First-principles data

Q: What does r2SCAN meta-GGA give for Fe2V4O13 (Fmmm)?
A: The magnetization M is 0.5 μ_B/atom.

Task: estimate the GGA-PBEsol result for Hf3V2N5 (R-3m) (+2% biaxial strain in the (0001) plane).
Answer: perpendicular strain ε⊥ along the (0001) normal -1.714 %

Task: estimate the r2SCAN meta-GGA result for MoCo (Pm-3m) (remark: not the ground state; doubtful).
Answer: atomic volume 13 Å3/atom

Task: estimate the PET-MAD-S 1.6+D3(BJ) (machine-learned potential) result for BaSrHfTiO6 (Pmmm) (+0.5% biaxial strain in the (001) plane).
Answer: atomic volume 13 Å3/atom

Q: What does GGA-PBE give for NbRu2Co (P4/mmm)?
A: The atomic volume is 14 Å3/atom.

Q: What does PBE+D3(BJ) give for Mo2SSe2Te (P3m1) (-2.25% uniaxial strain along [0001])?
A: The cell parameter a is 3.298 Å, the lattice parameter c is 12.51 Å, the theoretical density is 7.179 g/cm³, the average distance from each atom to its closest neighbor is 2.518 Å, the shortest S–X distance (X in the first shell) is 2.424 Å and the distance from S to its farthest first-shell neighbor is 2.424 Å.

Task: estimate the GGA-PBE result for Nb2ZrSiO8 (Pmm2) (on the lattice of Nb2ZrTiO8) (remark: doubtful).
Answer: electronic DOS in a window of about ±0.4 eV centered on the Fermi energy 0.451 states/eV per atom

Task: estimate the SCAN result for Ca2HfO4 (Pbam) (remark: doubtful: it includes the strain energy of another functional's geometry).
Answer: ΔHf -3.6 eV/atom